1. methylated amorphous SiO2 (a model of SiOCH), with 2.8 Si-CH3 and 1.4 OH per nm², reaction [C2H3O2]* + Ru(acac)3 → acac* + [C2H3O2]Ru(acac)2 (Ru(acac)3 = tris(acetylacetonato)ruthenium) at a full inhibitor layer of acetic acid (bound by AcOH + OH* → C2H3O2* + H2O; 0.7 per nm²), 1.45 nm² cell: rev-vdW-DF2//r2SCAN+rVV10 (remark: not checked against measurements; one patch of a glass that a learned potential made; the by-product is still bonded; the slab may have a lower form) ΔE (separated reactants → intermediate with by-product still attached) 0.55 eV
2. the (11-24)[1-100] symmetric tilt grain boundary in hcp Zr: DFT (PBEsol) (remark: the same calculation in r2SCAN missed its lab check; a lower structure may exist; may depend on the cell's size; the boundary is a wide layer) σGB (grain boundary energy) 0.520 J/m^2
3. transition state of the gas-phase oxygen transfer Ir(acac)(CO)2 + N2O → IrO(acac)(CO)2 + N2, singlet path, step 2 of 2; acac: acetylacetonate: ωB97X-D3(BJ) absolute value of the imaginary frequency 739 cm-1, length of the additional Ir-N bond between the two reactants 3.70 Å, Ir–N Mayer BO (additional inter-reactant bond) 0.13, Hirshfeld charge of the first reactant fragment 0.23 e
4. reaction Ru(Me-amd)2* + H* → Ru(Me-amd)* + HMe-amd* on Al-terminated RuAl(100), HMe-amd: N,N'-dimethylacetamidine, Me-amd: N,N'-dimethylacetamidinate: harmonic transition-state theory on RPBE//rev-vdW-DF2 (remark: only an estimate, as no saddle converged) log10 of the forward rate constant in s⁻¹ at 200 °C, per site at unit coverages -7.1, log10 of the forward rate constant in s⁻¹ at 300 °C, per site at unit coverages -3.4, log10 of the forward rate constant in s⁻¹ at 400 °C, per site at unit coverages -0.9, log10 kb (s⁻¹ per site, unit coverages) at 300 °C 1.2
5. zincblende BN, point defect Nᵢ, charge 0, spin 1/2, about D2 symmetry, nucleus: N with 1 N at 1.27 Å and 2 B at 1.44 Å, part of the defect and with the most spin, mean of 2 alike: HSE06 hybrid DFT ¹⁴N principal hyperfine coupling constant (smallest in magnitude) -11.2 MHz, principal component of A(¹⁴N) with the second-largest magnitude -11.4 MHz, largest-magnitude principal value of the ¹⁴N hyperfine tensor 59.1 MHz, core spin-polarisation contribution to the ¹⁴N Fermi contact term -22.9 MHz
6. gaseous GaCl3(NCMe)⁺, doublet, cation of: (acetonitrile)trichlorogallium: ωB97X-D3(BJ) Hirshfeld charge on Ga 0.55 e, least positive Hirshfeld charge at a single Cl center -0.11 e, most positive Hirshfeld charge on a single Cl atom 0.06 e, Hirshfeld charge on the acetonitrile ligand 0.43 e, net Hirshfeld spin population at the Ga site 0.01, lowest Hirshfeld spin population among the chlorine atoms 0.00
7. B4-type ZnO with 25% of its cation sites occupied by Mg, columnar dopant ordering along the c axis, fully relaxed Zn₃₆Mg₁₂O₄₈ supercell: HSE06 hybrid DFT (remark: the same calculation in r2SCAN+rVV10 missed its lab check) ordinary component of the high-frequency dielectric tensor, E ⊥ c 3.42, out-of-plane optical dielectric constant (parallel to c) 3.48
8. NiSi(111) slab with one O atom substituted at the Si site 2.5 Å below its Ni/Si-terminated surface, cell edges b₀ < a₀ < c₀, O sits off the site in the optimized structure: rev-vdW-DF2 (remark: this method missed its lab check on pure metals; a whole plane shifted sideways, so it may depend on the slab's size; metastable, as the impurity lies over 1 eV lower away from the site) E_f(O_Si) referenced to H₂O(g) − H₂(g) and solid Si 2.89 eV
9. amorphous In-Ga-Zn oxide (In:Ga:Zn = 1:2:1), O atom (bonded to 1 In, 1 Ga and 1 Zn; 3.60 Å from the defect) at an O vacancy (charge +2; the missing O was bonded to 2 Ga and 1 Zn; nearest metals Zn at 2.2 Å, Ga at 2.3 Å, Ga at 2.3 Å, Ga at 3.0 Å and Ga at 3.2 Å): LAK on r2SCAN geometries (remark: such values missed their lab check; a learned potential made the glass) ¹⁷O quadrupole coupling constant (C_Q) 3.98 MHz
10. O-deficient orthorhombic Pca2_1 Hf₀.₅Zr₀.₅O₂ with uncompensated vacancies on 1.56% of the O sites, (001) film, +2% biaxial strain, Hf₁₆Zr₁₆O₆₃ SQS cell, single domain, axis 1 = long axis, axis 3 ∥ P (fluorite reference): DFT (PBEsol) (remark: not checked against measurements) C11 272 GPa, C22 354 GPa, C33 324 GPa, C23 105 GPa, C13 77 GPa, C12 88 GPa
11. gaseous SbCl2(SMe), name: dichloro(methanethiolato)antimony: ωB97X-D3(BJ) E_ZPE 1.147 eV, ω_min (harmonic) 64 cm-1, highest vibrational frequency in the harmonic approximation 3194 cm-1
12. zincblende SiGe, point defect Znᵢ, ordered alloy, ground-state structure in each charge state: r2SCAN meta-GGA (remark: not checked against measurements) diagonal component of the isotropic elastic dipole tensor, P11 = P22 = P33 (charge state +1, EF at VBM, positive for lattice expansion) 7.0 eV
13. CH₃Br adspecies on the Si termination of NbSi₂(101̄2): detailed balance with unit sticking on rev-vdW-DF2 (remark: this method missed its lab check on binding energies) base-10 logarithm of the desorption rate constant in s⁻¹ at 200 °C 10.4, base-10 logarithm of the desorption rate constant in s⁻¹ at 300 °C 11.1, base-10 logarithm of the desorption rate constant in s⁻¹ at 400 °C 11.6
14. hydroxylated monoclinic ZrO2(-111), with 4.5 bridging OH per nm², reaction O-H* + RuO4 → O-RuO3(OH)*, 1.33 nm² cell, gas at 10 Pa: transition-state theory on rev-vdW-DF2//r2SCAN+rVV10 (remark: this method missed its lab check on sticking probabilities; includes a rearrangement of the surface; other bonds change too; the product can fall back, so it assumes a further step that takes 1 s) log10(net TOF / s⁻¹) at 150 °C, without competing reactions -3.0, log10(net TOF / s⁻¹) at 250 °C, without competing reactions -4.9, log10(net TOF / s⁻¹) at 350 °C, without competing reactions -6.2, log10(net TOF / s⁻¹) at 450 °C, without competing reactions -7.1
15. P substituting for Co at the Σ9 (221)[1-10] symmetric tilt grain boundary in fluorite CoSi2, one impurity atom per 1.27 nm²: r2SCAN meta-GGA (remark: not checked against measurements) ΔW_sep per solute atom (Rice-Wang), solute at the most stable site of either fracture surface, negative for embrittlement -1.78 eV, change in the Griffith work of interfacial separation due to the solute (most stable site on either fracture surface) -0.22 J/m^2, surface segregation energy from a substitutional site in bulk CoSi₂, solute at its most stable site on either fracture surface (negative if bound) -1.72 eV
16. isolated slab with 6 metal-atom layers built from bulk ferroelectric Pca21 ZrO₂ in the (100) orientation, polar axis c, 1×2 cell, bare, doped with 1 Ge for Zr per 51 Å² cell, dopants in the outermost cation layer: PBEsol on r2SCAN+rVV10 geometries (remark: not checked against measurements) solution energy E_sol of Ge from rutile-type GeO₂, with release of monoclinic ZrO₂ -0.382 eV per Ge, change in vacuum-level offset upon doping (face nearer the dopants minus far face) -0.02 eV